Calculated properties

Q: What does PET-MAD-S 1.6+D3(BJ) (machine-learned potential) give for Li4RbCsP2 [Pmm2]?
A: The B0 is 23 GPa.

Task: estimate the HSE06 result for Mo2Co [I4/mcm].
Answer: B0 294 GPa

Task: estimate the SevenNet-l3i5 (machine-learned potential) result for Cu2TlAlSe4 [I-4].
Answer: B0 57 GPa

Q: What does PBEsol give for SnCoLiNaO4 [P2/m]?
A: The B0 is 102 GPa.

Q: What does r2SCAN give for Ga4AsSb3 [P-4m2]?
A: The B0 is 58 GPa.

Q: What does r2SCAN give for FeCoAl2 [Fm-3m]?
A: The B0 is 199 GPa.

Task: estimate the PBEsol result for Sn2CoAuPd [P3m1].
Answer: B0 135 GPa

Task: estimate the HSE03+SOC result for Hf2CaSrO6 [Imm2].
Answer: B0 169 GPa

Q: What does HSE06 give for SnAg4Mg [F-43m]?
A: The B0 is 73 GPa.

Q: What does MACE-MPA-0 (machine-learned potential) give for AlGa3In2P2As4 [P1]?
A: The B0 is 65 GPa.

Q: What does PBEsol give for Rh3Ti5 [P4/mmm]?
A: The B0 is 181 GPa.

Q: What does PET-OMat-S (machine-learned potential) give for HfScSi [Ima2]?
A: The B0 is 101 GPa.

Task: estimate the PET-MAD-S 1.6 (machine-learned potential) result for MoTa2Si [Ama2].
Answer: B0 184 GPa

Task: estimate the PBEsol result for MoW4Ta2 [R-3m].
Answer: B0 284 GPa

Task: estimate the PBEsol result for PbZnLa [P63mc].
Answer: B0 57 GPa

Task: estimate the SOGGA11 result for SnMg4SiO8 [F-43m].
Answer: B0 136 GPa

Task: estimate the PBEsol result for LaCaNO [R3m].
Answer: B0 112 GPa

Task: estimate the PBEsol result for Ca3AsFBr2 [P4/mmm].
Answer: B0 40 GPa

Q: What does HSE06 give for MgPdNiIn [F-43m]?
A: The B0 is 116 GPa.

Task: estimate the PBEsol result for Sc2Sr2O5 [C2/m].
Answer: B0 131 GPa

Task: estimate the PBEsol result for Ru2MnAs [Fm-3m].
Answer: B0 244 GPa

Q: What does HSE06+D3(BJ) give for NbOIBr [P1]?
A: The B0 is 34 GPa.

Task: estimate the r2SCAN result for Tl2CaCl4 [C2/m].
Answer: B0 14 GPa

Task: estimate the MACE-MPA-0 (machine-learned potential) result for SnGdO [P4/nmm].
Answer: B0 74 GPa